Compound	Symmetry	System	Theory	Remark	Result
BAl₄P₄As	No. 82	-	DFT (PBEsol)	-	shear sound speed (polycrystalline) 4.387 km s⁻¹; ΘD (elastic) 546.4 K
Tl2AuI3Br2	P-1	-	hybrid DFT (HSE06)	-	formation enthalpy -0.54 eV atom⁻¹
ordered LiMg₀.₅Cd₀.₅As	No. 115	-	MACE-MPA-0+D3(BJ) (machine-learned potential)	-	V/N 19.6 Å3/atom
MgSc2O4	Cmce	-	r2SCAN0	-	theoretical smallest direct gap 6.337 eV
sinoite (disilicon dinitride oxide)	-	[100], [010] shear strain component = +2.4%	hybrid DFT (HSE06)	-	theoretical smallest direct gap 6.606 eV; directionally averaged hole effective mass (harmonic mean) 2.111 mₑ; strain energy Es 1.724 meV per atom; shearing stress 1.926 GPa
selenium monosulfide (SeS)	No. 5	-	sX-LDA	-	theoretical smallest direct gap 2.102 eV
NiAgPd₂In₂	No. 156	+2% (11-20) biaxial strain	DFT (PBEsol)	-	V/N 16.2 Å3/atom
La₂PBr₂	No. 164	-	HSE06+D3(BJ)	doubtful: it includes the strain energy of another functional's geometry	formation enthalpy -2.16 eV atom⁻¹
C15 CaNi₂	-	-	DFT (r2SCAN)	-	D(E) averaged from about 0.2 eV below to about 0.2 eV above EF 0.882 states/eV per atom; polycrystalline shear modulus in the Voigt-Reuss-Hill approximation 44.52 GPa; aggregate Young's modulus Y (VRH) 116.6 GPa; second-order elastic constant C11 150.8 GPa; second-order elastic constant C12 77.92 GPa; second-order elastic constant C44 50.90 GPa
Ca₂LaYGa₄Si₄	No. 12	at the lattice parameters of Ca₂LaYAl₄Si₄	WC	-	D(E) averaged from about 0.4 eV below to about 0.4 eV above EF 0.401 states/eV per atom
SrFeBi₂O₆	No. 146	120° spin spiral	hybrid DFT (HSE06)	-	total magnetic moment per atom 0.00 Bohr magnetons per atom
IF5	Cmc21	-	HSE06+D3	-	theoretical smallest direct gap 6.640 eV